Simulation summary

Q: What does PET-OMAD-S (machine-learned potential) give for ZnInGaZrN4 [Pm]?
A: The bulk modulus B0 is 143 GPa.

Q: What does SevenNet-0 (machine-learned potential) give for VBiTe [Pmn2_1] (remark: not the ground state)?
A: The bulk modulus B0 is 47 GPa.

Task: estimate the MACE-MPA-0 (machine-learned potential) result for Ti2FeZn3 [R-3m].
Answer: bulk modulus B0 123 GPa

Q: What does PBEsol give for NbRuC [P3m1]?
A: The bulk modulus B0 is 243 GPa.